- Sc₈P₃NS₃ (R-3m, rhombohedral): r2SCAN orbital-resolved DOS at E_F for Sc 3d (eV⁻¹ per Sc atom) 0.83, orbital-resolved DOS at E_F for P 3p (eV⁻¹ per P atom) 0.086, orbital-resolved DOS at E_F for N 2p (eV⁻¹ per N atom) 0.025, orbital-resolved DOS at E_F for S 3p (eV⁻¹ per S atom) 0.067
- Ta3SeIBr6 (P3m1): r2SCAN+rVV10 calculated band-gap energy 0.95 eV
- Ir₃Ga₂Al (P4/mmm, tetragonal): r2SCAN R(450 nm) 42 %, R(550 nm) 45 %, R(633 nm) 48 %, R(650 nm) 49 %
- ordered Sr₀.₂₅Ca₀.₇₅Si (Pmm2, orthorhombic): r2SCAN imaginary dielectric function ε_2 (interband only) at 3 eV 11, imaginary dielectric function ε_2 (interband only) at 5 eV 6.9
- Pt₂ZnIn₂ (Immm, orthorhombic): r2SCAN electron occupation of the 5d subshell per platinum atom 9.1, normalized first moment of the occupied Pt 5d projected density of states about E_F -3.73 eV, electron occupation of the 3d subshell per zinc atom 10, normalized first moment of the occupied Zn 3d projected density of states about E_F -7.66 eV, electron occupation of the 5s subshell per indium atom 1.2, normalized first moment of the occupied In 5s projected density of states about E_F -5.99 eV
- Hf₃Pd₁₂Ag (P4/mmm, tetragonal): r2SCAN (ρλ)_max (worst transport axis) 41.0 ×10⁻¹⁶ Ω m²
- Ho₃Al₂ (P4₂/mnm, tetragonal): r2SCAN atomic volume 25.2 A^3/atom
- MgIn₂CrF₆ (I4/mmm, tetragonal): r2SCAN+U EFG V_zz (Mg) 0.65 ×10²¹ V/m², asymmetry parameter of the electric field gradient at Mg 0.00, Mg NQCC (absolute value) 3.14 MHz, highest ν_NQR(Mg) 0.943 MHz, EFG V_zz (In) -0.60 ×10²¹ V/m², asymmetry parameter of the electric field gradient at In 0.00
- Au₂HfGa (I4/mmm, tetragonal): r2SCAN calculated band-gap energy 0.00 eV
- Sc₃Ti₂TaN₆ (C2/m, monoclinic): r2SCAN formation enthalpy -1.97 eV atom⁻¹
- Rb₂MoIBr₅ (I4mm, tetragonal): r2SCAN+U+rVV10 effective mass of holes in the a–b plane 2.0 m₀, m_h* along c 0.94 m₀
- RaEu₂NiO₅ (Immm, orthorhombic): r2SCAN+U electron occupation of the 5d subshell per europium atom 1.3, centroid of the occupied Eu 5d PDOS (E_VBM = 0) -2.97 eV, electron occupation of the 4f subshell per europium atom 6.2, centroid of the occupied Eu 4f PDOS (E_VBM = 0) -1.21 eV, electron occupation of the 3d subshell per nickel atom 8.2, centroid of the occupied Ni 3d PDOS (E_VBM = 0) -3.06 eV
- Ag₅Au (Cmmm, orthorhombic): r2SCAN electron occupation of the 4d subshell per silver atom 9.9, normalized first moment of the occupied Ag 4d projected density of states about E_F -4.73 eV, electron occupation of the 5d subshell per gold atom 9.8, normalized first moment of the occupied Au 5d projected density of states about E_F -4.32 eV
- SrPdZn₂ (R-3m, rhombohedral): r2SCAN (ρλ)_max (worst transport axis) 31.0 ×10⁻¹⁶ Ω m²
- W₂Rh (I4/mmm, tetragonal): r2SCAN (ρλ)_max (worst transport axis) 13.2 ×10⁻¹⁶ Ω m²
- La₂MnGe₃ (Fmmm, orthorhombic): r2SCAN d_NN(Mn–Ge) 2.42 Å, d_NN(La–Ge) 3.30 Å